[GGA-PBEsol] Hf2AgCuK2Te6 (Amm2): volume per atom = 29 Å3/atom
[v2-sregTM] SnZn2Ir4Fe (P4/mmm): net magnetization = 0.5 μB/atom
[LAK] cotunnite-type tin(II) chloride, initial space group P21/c: computed bandgap energy = 3.6 eV [observed: band gap 3.9 eV]
[r²SCAN] HgMg5STe5 (Pmm2): direction-averaged hole mass m_h (harmonic mean) = 0.530 m₀
[HSE] Rb3ClBr2 (P-3m1): computed bandgap energy = 5.5 eV
[G0W0+BSE] zinc aluminate (P-42m): BSE refractive index at 589 nm = 1.738 [observed: ZnAl2O4 (gahnite, Fd-3m): refractive index 1.8 (at 589 nm)]
[mBEEF] SrCaSb (I4/mmm): computed lowest direct band-gap energy E_dir = 0.491 eV
[GGA-PBEsol] GaCd2CuTe4 (I-42m): volume per atom = 30 Å3/atom
[PET-MAD-S 1.6+D3(BJ) (machine-learned potential)] La4SiGeBr4 (P2/m), +2.4% [100]/[010] shear strain: energy relative to the unstrained structure = 1.385 meV/atom, stress in shear = 0.571 GPa
[SG4] CuSiP2 (I-42d), -2.4% uniaxial strain along [100]: volume per atom = 17 Å3/atom
[WC] CoPTe (P2_13): computed lowest direct band-gap energy E_dir = 0.656 eV
[GGA-PBEsol] RhCoTa4 (F-43m) (remark: not the ground state; doubtful): volume per atom = 17 Å3/atom
[LDA] VSc2AsO8 (I-4), ε_[001] = +1%, uniaxial (remark: doubtful): direction-averaged hole mass m_h (harmonic mean) = 2.506 m₀
[SOGGA11] Pt5Co3 (Cmmm), AFM, alternating (100) planes: computed bandgap energy = 0.0 eV
[r²SCAN] trilithium niobate (C2/m): enthalpy of formation = -2.6 eV per atom
[GGA-PBEsol] Mg2Cu3SbO6 (R-3c), -2.4% biaxial strain in the (10-10) plane, other dimensions held: computed lowest direct band-gap energy E_dir = 1.295 eV
[HLE16] Zr2AuAg3K4S8 (C2): computed bandgap energy = 2.7 eV
[vdW-DF-cx] Ga2Al2Sb3As (P3m1) (remark: doubtful: it includes the strain energy of another functional's geometry): enthalpy of formation = -0.2 eV per atom
[HSE] PtZrSe2Te2 (P-3m1) (remark: doubtful: it includes the strain energy of another functional's geometry): enthalpy of formation = -0.7 eV per atom
[GGA-PBEsol] Mo2Ta2Nb3 (R-3m): bulk modulus = 215 GPa
[r²SCAN] Ga3Au4La (P4/mmm): enthalpy of formation = -0.5 eV per atom
[LAK] NbWCN (Pm), -0.5% biaxial strain in the (001) plane: computed bandgap energy = 0.0 eV
[rVV10] Mo2Hf3Se9Te (P3m1), at a pressure of 2 GPa: volume per atom = 23 Å3/atom
[r²SCAN] Mo2CaO4 (I4_1/amd): net magnetization = 0.0 μB/atom
[GGA-PBEsol] LaMg2Li (Fm-3m): enthalpy of formation = 0.0 eV per atom
[r2SCAN+D3(BJ)] C6H7N3O3 (P21/c), +0.8% biaxial strain in the (001) plane (remark: doubtful): effective mass of electrons = 4.71 m₀
[vdW-DF-C09] V2HfBaO8 (P-3m1): lowest zone-centre optic mode frequency (negative when imaginary) = -48.00 1/cm
[SG4] Al3Ga4SbAs6 (R3m), +2.25% [11-20]/[0001] shear strain: energy relative to the unstrained structure = 1.217 meV/atom, stress in shear = 0.738 GPa
[r²SCAN] BiIrF6 (R-3): enthalpy of formation = -2.0 eV per atom
[PET-OMAD-S (machine-learned potential)] Ba2PbTiO6 (Fm-3m), +1% biaxial strain in the (001) plane: volume per atom = 14 Å3/atom
[GGA-PBEsol] Ga4Mn4WCr3Mo4 (P-43m): volume per atom = 13 Å3/atom
[MACE-MPA-0 (machine-learned potential)] YNi4InAl2 (R-3m): bulk modulus = 83 GPa